Computed values

an adlayer of atomic Cl on Al-terminated Al3Ti(110), 1.4 nm² cell / rev-vdW-DF2 (remark: the surface itself rearranges; at best metastable in rev-vdW-DF2; may be far too high, as forms that rebuild the surface were set aside) / work function at a coverage of 8.6 per nm² 5.17 eV / mean net charge per adsorbate from Bader analysis, coverage 8.6 per nm² -0.83 e
Ru(0001) (clean surface), full inhibitor layer of pentanenitrile (bound by BuCN → C5H8N* + ½ H2), 1.57 nm² slab cell, inhibitor loading 2.5 molecules/nm² / r2SCAN+rVV10 / workfunction 3.71 eV
adlayer of Cp on Hf/N-terminated HfN(100), slab area 1.03 × 10⁻¹⁴ cm² per cell / rev-vdW-DF2 / work function at a coverage of 1.0 per nm² 3.06 eV / mean net charge per adsorbate from Bader analysis, coverage 1.0 per nm² -0.68 e / work function at a coverage of 1.9 per nm² 3.26 eV / mean net charge per adsorbate from Bader analysis, coverage 1.9 per nm² -0.67 e
molybdenum (Mo) (No. 229), freestanding (110) thin film (t = 0.67 nm), slab of 3 atomic layers, ordered Cl adlayer (7.1 atoms/nm²) on the top surface / RPBE on rescaled r2SCAN geometries (remark: this method missed its lab check on elements' work functions) / mean work function φ (upper and lower surfaces) 4.45 eV
(CH3)3CN adlayer/MoSi2(10-11) (hexagonal phase, Si-terminated), slab area 1.78 × 10⁻¹⁴ cm² per cell / rev-vdW-DF2 (remark: the surface itself rearranges) / work function at a coverage of 5.6 per nm² 2.29 eV / mean net charge per adsorbate from Bader analysis, coverage 5.6 per nm² -1.53 e
CN/NiSi2(111) adlayer system with Si termination, slab area 1.15 × 10⁻¹⁴ cm² per cell / rev-vdW-DF2 / work function at a coverage of 7.8 per nm² 8.91 eV / mean net charge per adsorbate from Bader analysis, coverage 7.8 per nm² -0.76 e
atomic iodine adsorbed as a layer on Al/Ni-terminated NiAl(110), slab area 0.94 × 10⁻¹⁴ cm² per cell / rev-vdW-DF2 / work function at a coverage of 1.1 per nm² 4.69 eV / mean net charge per adsorbate from Bader analysis, coverage 1.1 per nm² -0.39 e / work function at a coverage of 2.1 per nm² 4.53 eV / mean net charge per adsorbate from Bader analysis, coverage 2.1 per nm² -0.40 e / work function at a coverage of 3.2 per nm² 4.39 eV / mean net charge per adsorbate from Bader analysis, coverage 3.2 per nm² -0.40 e
iridium (Ir) (No. 225), freestanding (111) thin film (t = 1.78 nm), number of atomic layers N = 8 / r²SCAN (remark: this method missed its lab check on elements' work functions) / Φ 5.53 eV
elemental tantalum (Ta) (No. 229), freestanding (110) thin film (t = 3.98 nm), number of atomic layers N = 17 / RPBE on rescaled r2SCAN geometries (remark: this method missed its lab check on elements' work functions) / Φ 4.61 eV
adsorbed C6H6 on the (110) surface of tungsten, slab area 1.78 × 10⁻¹⁴ cm² per cell / rev-vdW-DF2 / work function at a coverage of 2.2 per nm² 3.62 eV / mean net charge per adsorbate from Bader analysis, coverage 2.2 per nm² -1.14 e / work function at a coverage of 2.8 per nm² 3.51 eV / mean net charge per adsorbate from Bader analysis, coverage 2.8 per nm² -1.19 e
initially bare Al(111), after adsorbing 14.5 H per nm², 0.83 nm² cell / r2SCAN+rVV10 (remark: a rebuilt layer, which a real surface needn't reach; this method missed its lab check on level shifts) / electron work function 4.38 eV / work-function difference, modified minus unmodified surface 0.19 eV
NH/CoSi2(111) adlayer system with Si termination, slab area 1.12 × 10⁻¹⁴ cm² per cell / rev-vdW-DF2 / work function at a coverage of 0.9 per nm² 4.85 eV / mean net charge per adsorbate from Bader analysis, coverage 0.9 per nm² -1.28 e
zirconium(III) nitride (ZrN) (No. 225), free-standing [110] NW (diameter 0.81 nm), 14-atom Zr7N7 repeat unit / RPBE on rescaled r2SCAN geometries (remark: this method missed its lab check on elements' work functions) / Φ 3.34 eV
fully strained (unrelaxed in-plane) epitaxial Nb layer on Zr(0001), 2 ML / r2SCAN+rVV10 (remark: the slab's magnetism may be an artefact) / surface work function 4.07 eV / minimum interatomic distance between the first monolayer and substrate Zr 2.88 angstrom / abs(ms) per atom in the topmost layer, Hirshfeld partitioning 0.80 μB / first moment of the top layer's d-projected DOS relative to EF 0.93 eV
Cu(110) slab, initially bare, with N surface coverage of 5.6 atoms per square nanometre, periodic surface cell, 0.72 nm² in area / r2SCAN+rVV10 (remark: a rebuilt layer, which a real surface needn't reach; this method missed its lab check on level shifts) / electron work function 5.19 eV / work-function difference, modified minus unmodified surface 0.65 eV
fully strained (unrelaxed in-plane) epitaxial Nb layer on Pd(100), 1 ML / r2SCAN+rVV10 (remark: the slab's magnetism may be an artefact) / surface work function 4.84 eV / minimum interatomic distance between the first monolayer and substrate Pd 2.78 angstrom / Bader charge q per atom, first atomic layer 0.48 e / abs(ms) per atom in the topmost layer, Hirshfeld partitioning 0.15 μB / first moment of the top layer's d-projected DOS relative to EF 0.60 eV
TiSi2 (Cmcm), free-standing 0.46 nm thick (110) film, 8 atomic layers, both faces Si-terminated and cut 0.40 Å above the next Si layer / PBEsol on rescaled r2SCAN geometries (remark: this method missed its lab check on elements' work functions) / Φ 4.91 eV
pseudomorphic Mo on W(100), 1 monolayer / r2SCAN+rVV10 (remark: the slab's magnetism may be an artefact) / surface work function 3.89 eV / minimum interatomic distance between the first monolayer and substrate W 2.63 angstrom / Bader charge q per atom, first atomic layer -0.11 e / abs(ms) per atom in the topmost layer, Hirshfeld partitioning 0.00 μB / first moment of the top layer's d-projected DOS relative to EF 0.10 eV
CH3C/NbSi2(10-12) adlayer system with Si termination, slab area 1.53 × 10⁻¹⁴ cm² per cell / rev-vdW-DF2 / work function at a coverage of 4.6 per nm² 4.16 eV / mean net charge per adsorbate from Bader analysis, coverage 4.6 per nm² -1.58 e
adsorbed NH3 on the (111) surface of nickel, slab area 0.85 × 10⁻¹⁴ cm² per cell / rev-vdW-DF2 (remark: at best metastable in rev-vdW-DF2) / work function at a coverage of 7.1 per nm² 2.52 eV / mean net charge per adsorbate from Bader analysis, coverage 7.1 per nm² -0.03 e
fully strained (unrelaxed in-plane) epitaxial Au layer on Ir(111), 3 ML / r2SCAN+rVV10 / surface work function 5.54 eV / minimum interatomic distance between the first monolayer and substrate Ir 2.89 angstrom / Bader charge q per atom, first atomic layer -0.02 e / abs(ms) per atom in the topmost layer, Hirshfeld partitioning 0.00 μB / first moment of the top layer's d-projected DOS relative to EF -3.77 eV
scandium trialuminide (Al3Sc) (No. 221), free-standing [110] NW (diameter 0.78 nm), 16-atom Al12Sc4 repeat unit / PBEsol on rescaled r2SCAN geometries (remark: this method missed its lab check on elements' work functions) / Φ 3.81 eV
WSi2 (I4/mmm), free-standing 1.65 nm diameter [100] nanowire, 51 atoms per repeat, as W17Si34 / PBEsol on rescaled r2SCAN geometries (remark: this method missed its lab check on elements' work functions) / Φ 4.62 eV
an adlayer of SiCl on Ni-terminated δ-Ni2Si(100) (axes b < a < c), 1.05 nm² cell / rev-vdW-DF2 / work function at a coverage of 8.6 per nm² 5.38 eV / mean net charge per adsorbate from Bader analysis, coverage 8.6 per nm² 0.30 e / work function at a coverage of 9.6 per nm² 5.68 eV / mean net charge per adsorbate from Bader analysis, coverage 9.6 per nm² 0.23 e / work function at a coverage of 10.5 per nm² 5.75 eV / mean net charge per adsorbate from Bader analysis, coverage 10.5 per nm² 0.23 e
Nb (Im-3m), free-standing 1.24 nm diameter [111] nanowire, 19 atoms per repeat / RPBE on rescaled r2SCAN geometries (remark: this method missed its lab check on elements' work functions) / Φ 3.93 eV
fully strained (unrelaxed in-plane) epitaxial Ir layer on Pt(111), 3 ML / r2SCAN+rVV10 (remark: the slab's magnetism may be an artefact) / surface work function 5.51 eV / minimum interatomic distance between the first monolayer and substrate Pt 2.75 angstrom / Bader charge q per atom, first atomic layer 0.05 e / abs(ms) per atom in the topmost layer, Hirshfeld partitioning 0.00 μB / first moment of the top layer's d-projected DOS relative to EF -2.16 eV
adlayer of PtCp on Si-terminated PtSi(011) (axes b < a < c), slab area 1.58 × 10⁻¹⁴ cm² per cell / rev-vdW-DF2 / work function at a coverage of 3.2 per nm² 3.99 eV / mean net charge per adsorbate from Bader analysis, coverage 3.2 per nm² -0.73 e / work function at a coverage of 5.1 per nm² 4.48 eV / mean net charge per adsorbate from Bader analysis, coverage 5.1 per nm² -0.67 e
adsorbed CN on the (111) surface of rhodium, slab area 1.01 × 10⁻¹⁴ cm² per cell / rev-vdW-DF2 / work function at a coverage of 6.0 per nm² 6.97 eV / mean net charge per adsorbate from Bader analysis, coverage 6.0 per nm² -0.46 e / work function at a coverage of 7.0 per nm² 7.35 eV / mean net charge per adsorbate from Bader analysis, coverage 7.0 per nm² -0.42 e / work function at a coverage of 7.9 per nm² 7.54 eV / mean net charge per adsorbate from Bader analysis, coverage 7.9 per nm² -0.41 e
an adlayer of iPr-dad on Co(0001), 1.33 nm² cell, iPr-dad: 1,4-diisopropyl-1,4-diazabutadiene / rev-vdW-DF2 / work function at a coverage of 0.8 per nm² 4.15 eV / mean net charge per adsorbate from Bader analysis, coverage 0.8 per nm² -0.80 e / work function at a coverage of 1.5 per nm² 3.59 eV / mean net charge per adsorbate from Bader analysis, coverage 1.5 per nm² -0.94 e / work function at a coverage of 2.3 per nm² 3.24 eV / mean net charge per adsorbate from Bader analysis, coverage 2.3 per nm² -0.98 e
originally adsorbate-free NiSi(010) (space group setting Pnma, shortest cell edge b) after an uptake of 10.6 F atoms/nm², periodic surface cell, 1.13 nm² in area / rev-vdW-DF2//r2SCAN+rVV10 (remark: a rebuilt layer, which a real surface needn't reach; the starting surface has a lower form) / electron work function 6.47 eV / work-function difference, modified minus unmodified surface 1.60 eV
pseudomorphic Os on Ir(110), 2 monolayers / r2SCAN+rVV10 / surface work function 4.74 eV / minimum interatomic distance between the first monolayer and substrate Ir 2.77 angstrom / Bader charge q per atom, first atomic layer 0.13 e / abs(ms) per atom in the topmost layer, Hirshfeld partitioning 0.00 μB / first moment of the top layer's d-projected DOS relative to EF -1.72 eV
niobium monoarsenide (NbAs) (No. 109), freestanding (001) thin film (t = 1.18 nm), thickness: 8 atomic layers, termination: asymmetric (Nb on top), adsorbate: F (ordered, top side only), coverage: 8.3 atoms/nm² / PBEsol on rescaled r2SCAN geometries (remark: this method missed its lab check on elements' work functions) / mean work function φ (upper and lower surfaces) 5.38 eV